DFT results

Within PBEsol on rescaled r2SCAN geometries, a freestanding 0.7-nm-thick (10-10)-oriented thin film of elemental ruthenium (P6₃/mmc) (6 atomic planes, Ru termination top and bottom with bulk-truncated d12 = 0.78 Å, ordered H adsorption on the top side, coverage 8.7 atoms/nm², 300 K, I ∥ [0001]) (remark: not checked against measurements; functionals differ widely on its moments) is found to have a ballistic electrical conductance per unit width with a rigid -0.2 eV shift of the Fermi level of 10.5 G₀/nm, a ballistic electrical conductance per unit width with a rigid -0.1 eV shift of the Fermi level of 10.2 G₀/nm, a ballistic electrical conductance per unit width with a rigid +0.1 eV shift of the Fermi level of 9.82 G₀/nm and a ballistic electrical conductance per unit width with a rigid +0.2 eV shift of the Fermi level of 10.6 G₀/nm. Within r2SCAN with HSE06 band edges, Zr on B's site in cubic BAs (F-43m) (with the pure elements as reservoirs) (remark: not checked against measurements) is found to have a ΔHf (EF = E_VBM + Eg/2) of 3.67 eV and a q minimizing the formation energy E_f(q) at EF = Eg/2 above the VBM of 1 e. Within DFT (r2SCAN), the Σ51 (551)[1-10] symmetric tilt grain boundary in fluorite CoSi2 (remark: not checked against measurements; may include another fault beside the boundary; a lower structure may exist; may depend on the cell's size) is found to have a separation work of 2.86 J m-2. aluminum at the coincidence-lattice interface of rhodium (111) with the (0001) face of β-phase Si₃N₄ (substitution at the most compressed Rh site, coverage one solute per 1.56 nm², 25 and 3 surface cells matched, relative rotation 30°, Si₃N₄ strained 2% and 2%) was studied in DFT (r2SCAN) (remark: not checked against measurements; an idealized interface, with no sites tried inside the Si3N4), where its segregation energy relative to a substitutional site in bulk Rh (negative = favorable segregation) equals 0.02 eV. thermal ALD of Mo on Mo(110) from MoF6, then H2 (doses: 10 Pa for 2 s then 100 Pa for 10 s, with 5 s purges) was studied in a mean-field microkinetic model on rev-vdW-DF2 (worse than guessing on published processes) (remark: this model missed its lab check; by-products leave only because the model's crowding weakens their binding; self-limited growth), where its net Mo atom uptake per ALD cycle at 300 °C equals 1.1 atoms/nm² and its net Mo atom uptake per ALD cycle at 400 °C equals 2.4 atoms/nm². Within r2SCAN-D4/SMD//B3LYP-D4 with 12 explicit outer waters, the aqueous equilibrium [Ti(OH)4(H2O)2] + C2H5NO2 ⇌ [Ti(C2H4NO2)(OH)3(H2O)] + 2 H2O (ligand, in any protonation state: glycinate) (remark: not checked against measurements, and ωB97M-V/SMD's mean absolute error on binding constants is 1.8 log units) is found to have a base-10 logarithm of the equilibrium constant at 25 °C of 5.7. The reaction Si-O + HF → Si-F + H-O of one molecule with one Si-O bond in amorphous SiO_x (x = 1.5) in a supercell of composition Si₄₄O₆₆ (cleavage of one 1.66 Å bond selected for a low-lying TS, attacked Si coordinated to 3 O and 1 Si, departing O to 2 Si, bond angle 121° at that O) was studied in r2SCAN+rVV10 (remark: the glass is a bond-switching model; the highest of 2 saddles), where its ZPE correction to the TS energy (relative to the gas-phase molecule and the empty glass) equals -0.01 eV. the reaction Si(CH3)3(N(C(CH3)(NCH3))(CH3))* → Me-amd* + Si(CH3)3* on Cu(111) (Me-amd: N,N'-dimethylacetamidinate) was studied in rev-vdW-DF2, where its length of the breaking N-Si bond in the transition state equals 2.38 angstrom, its magnitude of the imaginary frequency at the transition state in the rigid-slab approximation equals 201 cm^-1, its net Bader charge on the adsorbate in the activated complex equals -0.20 e and its E_ZPE(TS) − E_ZPE(IS) equals -0.02 eV. N on O's site in amorphous InGaZnO4 (at an O site originally bonded to Ga at 1.83 Å, Ga at 1.85 Å, Zn at 1.96 Å, Fermi level at the conduction band minimum, against ½N2 and ½O2) was studied in HISS (remark: a learned potential made the glass; not checked against measurements, and a related check on crystals missed; a single hole may be bound too weakly; one site in one model), where its formation energy of the defect in the 0 charge state equals 4.62 eV. Within r2SCAN+rVV10, the reaction OH* + MeSO3H → O3SMe* + H2O (surface group's replacement) on α-cristobalite SiO2(101) with 4.9 single silanols per nm² (1.63 nm² cell) is found to have a zero-point energy correction to the activation energy from the adsorbed state of 0.01 eV, a zero-point energy correction to the transition-state energy relative to the separated reactants of 0.05 eV, a ZPE contribution to the adsorption energy of the precursor state before reaction of 0.04 eV and a zero-point energy correction to the reaction energy from the separated reactants to the separated products of -0.05 eV. InP (space group F-43m) doped with 7.3×10²⁰ cm⁻³ Cd occupying 3.7% of the In sublattice (periodically repeated neutral impurity, at the pure host's r2SCAN+rVV10 lattice constants, SOC not included) was studied in HSE06 on r2SCAN geometries (remark: this method missed its lab check), where its calculated band gap change of the undoped host at the same hole concentration in a jellium background equals -0.012 eV, its absorption-edge blueshift for the pristine host with as many holes and a uniform compensating background equals 0.377 eV, its Drude effective mass of the pure host with as many valence-band holes on a homogeneous negative background equals 0.496 m0 and its unscreened plasma energy of the pristine host with as many holes and a uniform compensating background charge equals 1.42 eV. Within RPBE//rev-vdW-DF2, the reaction WOI2* → WI2* + O* on Si-terminated tetragonal WSi2(112) (remark: the surface itself rearranges; the saddle has no imaginary mode on a rigid slab; the barrier may be too low, as DFT didn't follow the whole path) is found to have an intrinsic activation energy of the surface step, from the adsorbed reactant of 0.47 eV.